Computed values

amorphous In-Ga-Zn oxide (In:Ga:Zn = 1:3:2), In atom (with a share of the trapped electrons; neighbours O at 2.19, 2.26, 2.28, 2.33 and 2.39 Å; nearest metal Zn at 2.76 Å; 1.8 Å from the defect) at an O vacancy (charge 0; the missing O was bonded to 1 In and 2 Zn; nearest metals Zn at 1.8 Å, In at 1.8 Å, Zn at 1.8 Å, In at 3.4 Å and In at 3.4 Å) by r2SCAN (remark: such values missed their lab check, which had only other elements; a learned potential made the glass; the sign means little, as η is near 1) -> quadrupole coupling constant C_Q of ¹¹⁵In -203 MHz, EFG tensor asymmetry 0.98